Simulation summary

Task: estimate the DD-PBE0 on HSE06 geometries result for a pair made of N on the O site and Sc on the Zr site in monoclinic ZrO2 (charge +1, spin 1/2, on the O site with 3 Zr at a mean 2.09 Å, about C1 symmetry, nucleus: Zr with 7 O at 2.08 to 2.28 Å, 3.14 Å from the atom with the most spin) (remark: the isotropic part is numerically unsure by about 3 MHz; the isotropic part lacks core polarization).
Answer: isotropic hyperfine parameter a for zirconium-91 -13.9 MHz